Calculated properties

subsurface hydrogen occupying an interstitial position in Mo(100), most favorable subsurface site in the top 2.15 Å for the most weakly adsorbed atom at a coverage of 15.1 H atoms per nm² (12 per supercell), the rest left on the surface by rev-vdW-DF2 -> H height above the topmost atoms of the clean surface -0.71 Å, H–Mo nearest-neighbour distance 1.83 Å, r(H–H) to the nearest neighbouring H atom 1.90 Å, distance d_H–H to the nearest neighbouring H of the overlayer 1.90 Å, QTAIM charge of H -0.47 e